Computed values

Zn/Sn co-doped rocksalt AlN with 4.17% Zn and 4.17% Sn on the cation sites, no applied stress, one SQS realization with cell contents Al44Zn2Sn2N48 by HSE06 on r2SCAN+rVV10 geometries (remark: this method missed its lab check) -> calculated bandgap energy (counting any defect levels) 4.86 eV
polar orthorhombic (Pca21) ZrO2 with Sr on 3.12% of the cation sites and Nb on 6.25% of the cation sites, unstressed, a single quasi-random Zr29Nb2SrO64 supercell, uniform P reversal in which polar and spacer layers trade places by HSE06 on r2SCAN+rVV10 geometries -> calculated bandgap energy (at the transition state) 4.82 eV
polar orthorhombic Pca21 phase of ZrO2 with sulfur on 3.12% of the anion sites, Zr32O62S2 supercell, zero stress by DFT-LDA (remark: not checked against measurements) -> calculated bandgap energy (counting any defect levels) 2.37 eV
ZrO2 (Pca2₁), (011) film at +1% in-plane biaxial strain, single-domain switching via the tetragonal structure by HSE06 on r2SCAN+rVV10 geometries -> calculated bandgap energy (at the transition state) 5.86 eV